Simulation summary

LDA predicts that MoNb in Cmmm has an a-axis length of 3.173 Å, a length of lattice vector b of 4.527 Å, a c of 4.446 Å, a density of 9.822 g cm⁻³ and a ⟨d<sub>NN</sub>⟩ of 2.731 Å.
PBE gives Fe<sub>3</sub>CrO<sub>6</sub> in R3 (under biaxial strain of -1% in the (0001) plane) a magnetization M of 0.2 Bohr magnetons per atom.
PBE+D3(BJ) gives Sn<sub>3</sub>VS<sub>8</sub> in P2/m (-0.75% uniaxial deformation along [100]) a density of electronic states g(E) within roughly 0.4 eV on either side of the Fermi level of 0.319 states/eV per atom, a near-E<sub>F</sub> spin polarization of 50.28 %, a maximum atom-resolved spin moment of 0.767 μ_B, an elastic strain energy of 0.441 meV/atom and a tension-positive uniaxial stress of -0.891 GPa.
PW91 gives CuSbF<sub>4</sub> in Cmmm (pressure: 2 GPa) a mean atomic volume of 15 Å³/atom.
PBE+U predicts that Cr<sub>2</sub>SrF<sub>8</sub> in C2/m has a mean atomic volume of 12 Å³/atom.
PET-OMat-S (machine-learned potential) gives NbZrSi<sub>4</sub> in F222 an E<sub>form</sub> of -0.5 eV/atom.
PBE+U gives NiNaSi<sub>3</sub>O<sub>8</sub> in P-1 a maximum atom-resolved spin moment of 2.150 μ_B.
PET-OMat-S (machine-learned potential) gives W<sub>2</sub>KO<sub>4</sub> in Fd-3m (pressure: 3 GPa) a mean atomic volume of 15 Å³/atom.